| Compound | Case | Method | Remark | Total electron impact ionisation cross-section at 12 eV [Å²] | Total electron impact ionisation cross-section at 15 eV [Å²] | Total electron impact ionisation cross-section at 20 eV [Å²] | Total electron impact ionisation cross-section at 30 eV [Å²] | Total electron impact ionisation cross-section at 50 eV [Å²] | Total electron impact ionisation cross-section at 70 eV [Å²] |
|---|---|---|---|---|---|---|---|---|---|
| gaseous GeF4(thf) | name: tetrafluoro(tetrahydrofuran)germanium | binary-encounter-Bethe (BEB) theory on Hartree-Fock orbitals with an ωB97M-V threshold | not checked against measurements | 0.0518 | 0.410 | 2.52 | 7.73 | 13.3 | 15.4 |
| gaseous GaHCl2 | name: dichlorohydridogallium | binary-encounter-Bethe (BEB) theory on Hartree-Fock orbitals with an ωB97M-V threshold | not checked against measurements | 0.0698 | 1.16 | 3.54 | 6.54 | 8.90 | 9.34 |
| gaseous TiCl3(OAc) | name: (acetato)trichlorotitanium | binary-encounter-Bethe (BEB) theory on Hartree-Fock orbitals with an ωB97M-V threshold | not checked against measurements; Hartree-Fock's electronic state may differ from DFT's | 0.0970 | 1.29 | 5.11 | 11.0 | 16.2 | 17.7 |
| gaseous WCl5(NCO) | name: pentachloro(isocyanato)tungsten | binary-encounter-Bethe (BEB) theory on Hartree-Fock orbitals with an ωB97M-V threshold | not checked against measurements; Hartree-Fock's electronic state may differ from DFT's | 0.275 | 2.12 | 7.00 | 14.3 | 20.7 | 22.2 |
| gaseous SnCl4(PH3) | name: tetrachloro(phosphine)tin | binary-encounter-Bethe (BEB) theory on Hartree-Fock orbitals with an ωB97M-V threshold | not checked against measurements | 0.209 | 2.19 | 7.18 | 13.8 | 18.9 | 19.6 |
| gaseous ZnCl(OMe) | name: chloro(methoxo)zinc | binary-encounter-Bethe (BEB) theory on Hartree-Fock orbitals with an ωB97M-V threshold | not checked against measurements | 0.179 | 1.17 | 3.25 | 6.31 | 9.12 | 9.90 |
| gaseous Hf(OH)4 | name: tetrahydroxohafnium | binary-encounter-Bethe (BEB) theory on Hartree-Fock orbitals with an ωB97M-V threshold | not checked against measurements; Hartree-Fock's electronic state may differ from DFT's | 0.125 | 0.933 | 3.02 | 6.41 | 9.60 | 10.8 |
| gaseous AlCl2(OCH2CF3) | name: dichloro(2,2,2-trifluoroethoxo)aluminium | binary-encounter-Bethe (BEB) theory on Hartree-Fock orbitals with an ωB97M-V threshold | not checked against measurements | 0.0854 | 1.13 | 3.86 | 8.63 | 13.4 | 14.9 |
| gaseous MoMeF5 | name: pentafluoro(methyl)molybdenum | binary-encounter-Bethe (BEB) theory on Hartree-Fock orbitals with an ωB97M-V threshold | not checked against measurements; Hartree-Fock's electronic state may differ from DFT's | 0.00307 | 0.194 | 1.01 | 4.23 | 7.91 | 9.53 |
| gaseous POBr3 | name: tribromooxophosphorus | binary-encounter-Bethe (BEB) theory on Hartree-Fock orbitals with an ωB97M-V threshold | not checked against measurements | 0.129 | 1.79 | 5.20 | 9.84 | 13.6 | 14.3 |
| gaseous PtCl2(CO)2 | name: dicarbonyldichloroplatinum | binary-encounter-Bethe (BEB) theory on Hartree-Fock orbitals with an ωB97M-V threshold | not checked against measurements; Hartree-Fock's electronic state may differ from DFT's | 0.383 | 1.96 | 5.02 | 9.97 | 14.5 | 15.7 |
| gaseous BCl3(NH3) | name: amminetrichloroboron | binary-encounter-Bethe (BEB) theory on Hartree-Fock orbitals with an ωB97M-V threshold | not checked against measurements | 0.245 | 1.95 | 5.19 | 9.68 | 13.4 | 14.1 |
| gaseous Ge(iPr)Cl3 | name: trichloro(isopropyl)germane | binary-encounter-Bethe (BEB) theory on Hartree-Fock orbitals with an ωB97M-V threshold | not checked against measurements | 0.166 | 1.69 | 6.25 | 12.8 | 18.2 | 19.3 |
| gaseous c-C4F6 | name: hexafluorocyclobutene | binary-encounter-Bethe (BEB) theory on Hartree-Fock orbitals with an ωB97M-V threshold | not checked against measurements | 0.0358 | 0.285 | 0.997 | 3.94 | 7.86 | 9.68 |
| gaseous MoO2Cl(OEt) | name: chloro(ethoxo)dioxomolybdenum | binary-encounter-Bethe (BEB) theory on Hartree-Fock orbitals with an ωB97M-V threshold | not checked against measurements; Hartree-Fock's electronic state may differ from DFT's | 0.0576 | 0.713 | 3.52 | 8.40 | 13.1 | 14.6 |
| gaseous TiH4 | name: titanium tetrahydride | binary-encounter-Bethe (BEB) theory on Hartree-Fock orbitals with an ωB97M-V threshold | not checked against measurements; Hartree-Fock's electronic state may differ from DFT's | 0.208 | 1.29 | 2.94 | 4.78 | 5.86 | 5.96 |